1. InAl3N4 (space group Amm2): HSE06 theoretical E<sub>g</sub>^dir 3.169 eV
2. KTlTeSe4 (space group Cm): HSE06 theoretical VBM–CBM gap 1.3 eV